First-principles data

Compound & System & Functional & Remark & Result \\
\hline
bare α-Al2O3(0001) & surface Al atom (bonded to 3 O, and to Cl of the adsorbate; 0.5 Å above the adsorbate-free surface's top heavy atom) beside reacted SiCl4 (split into Cl3Si (on Al and O) and Cl (on Al)), coverage 0.73 per nm² & r2SCAN+rVV10 & other products may be lower & shortest Al–O bond length 1.75 Å; longest Al–O bond length 1.78 Å; substrate–adsorbate bond distance d(Al–Cl) 2.14 Å \\
α-cristobalite SiO2(101) with 4.9 single silanols per nm² & Al atom (in C6H19AlHfN3O2; bonded to 2 O, and to 2 O of the surface) of the adsorbed product of the step Al-O-H* + Hf(NMe2)4 → Al-O-Hf(NMe2)3* + HNMe2 (earlier: AlMe3 monomer binds at O-H and loses Me as CH4, then H2O replaces the grafted group's Me with OH, releasing CH4 (twice)), coverage 0.61 per nm² & r2SCAN+rVV10 & the product may have lower forms & shortest Al–O bond length 1.71 Å; longest Al–O bond length 1.73 Å; min. Al-O bond length (to surface) 1.72 Å; d$_{max}$(Al–O) to the surface 1.92 Å; vertical distance above the highest heavy atom of the adsorbate-free surface 0.8 Å \\